ωB97M-V//ωB97X-D3(BJ) run on gas-phase dissociation AlH2(OiPr)⁺ → AlH2⁺ + OiPr (remark: not checked against measurements) finished: ΔE of dissociation at 0 K = 2.57 eV